Calculated properties

formula & symmetry & system & theory & remark & Arrhenius activation energy at 300 °C of the net-transport (not tracer) diffusivity of Lu [eV] & log10 of the net-transport (not tracer) diffusivity of Lu in cm²/s at 100 °C & log10 of the net-transport (not tracer) diffusivity of Lu in cm²/s at 300 °C & log10 of the net-transport (not tracer) diffusivity of Lu in cm²/s at 400 °C \\
\hline
Al2Lu & Fd-3m, #227 & 0.2 at% Al above stoichiometry & RPBE + transition-state theory with r2SCAN vibrations & the same calculation in r2SCAN missed its lab check on diffusion in compounds; a lower path may exist & 1.52 & -25.0 & -17.8 & -15.9 \\
Al3Lu & Pm-3m, #221 & 0.2 at% Al above stoichiometry & PBEsol + transition-state theory with r2SCAN vibrations & the same calculation in r2SCAN missed its lab check on diffusion in compounds; a lower path may exist & 3.50 & -48.8 & -32.4 & -27.8 \\